formula	symmetry	system	theory	remark	defect formation enthalpy ΔH_f [eV]
orthorhombic Fe3CoB4	Amm2, no. 38	neutral C_i center, 24-atom host supercell, chemical potentials taken from the elemental phases	PBEsol	-	3.00
tetragonal Ba2ScTaO6	P4/mmm, no. 123	neutral Va_O center (next to 2 Sc), 30-atom host supercell, chemical potentials taken from the elemental phases	PBE	-	5.37
rhombohedral Sc2GaAlN4	R3m, no. 160	neutral Va_N center (next to 3 Al and 3 Ga), 32-atom host supercell, chemical potentials taken from the elemental phases	LDA	doubtful: it includes the strain energy of another functional's geometry	2.79
trigonal WSiC2	P3m1, no. 156	neutral Va_W center (site 2 of 2), 32-atom host supercell, chemical potentials taken from the elemental phases	AM05	doubtful: it includes the strain energy of another functional's geometry	2.90
trigonal HfReSi	P31m, no. 157	neutral Va_Si center (9-fold site), 27-atom host supercell, chemical potentials taken from the elemental phases	optB88-vdW	doubtful: it includes the strain energy of another functional's geometry	3.82
Sc5AlN6	P2/m	neutral Sc vacancy (site 2 of 3), 24-atom cell, from the pure elements	r2SCAN	-	10.34
hexagonal SrInSn	P63/mmc, no. 194	neutral Va_Sr center (next to 6 Sn), 36-atom host supercell, chemical potentials taken from the elemental phases	PBEsol	-	2.66
niobium diselenide	-	neutral Va_Se center in a sheet, biaxially strained in plane by +2.4%, supercell of 36 atoms, niobium-rich	PET-OMat-S (machine-learned potential)	-	0.96
NbWS2Se2	-	neutral Va_Se center (next to 2 Nb and 1 W) in a sheet, 36-atom host supercell, chemical potentials taken from the elemental phases	r2SCAN	doubtful: it includes the strain energy of another functional's geometry	2.36
cubic LiPd2Sb	Fm-3m, no. 225	neutral Li_Sb center, 32-atom host supercell, chemical potentials taken from the elemental phases	MACE-MPA-0 (machine-learned potential)	-	0.67
monoclinic Sc3AlN4	C2/m, no. 12	neutral Al_Sc center (site 2 of 2), 32-atom host supercell, chemical potentials taken from the elemental phases	LDA	doubtful: it includes the strain energy of another functional's geometry	2.30
Ga5PAs4	Cm	neutral Ga vacancy (site 4 of 5), 30-atom cell, from the pure elements	PBEsol	-	3.14